First-principles data

r2SCAN predicts that Zr-site Y (Y_Zr) in tetragonal In2Ni3PdZr2 (P-4m2, #115) (substituted fraction x = 1/8) has a cell parameter a of 4.498 Å, a c of 6.420 Å, an average distance from the impurity site to the 14 nearest atoms of 3.010 Å and an atomic volume change ΔΩ/Ω0 of 1.143 %.
r2SCAN predicts that vanadium-site Co (Co_V) (12-fold site) in monoclinic VLaOSe2 (C2/m, #12) (substituted fraction x = 1/6) has a cell parameter a of 11.69 Å, a length of lattice vector b of 3.905 Å, a c of 8.492 Å, an average distance from the impurity site to the 2 nearest atoms of 2.067 Å and an atomic volume change ΔΩ/Ω0 of -0.138 %.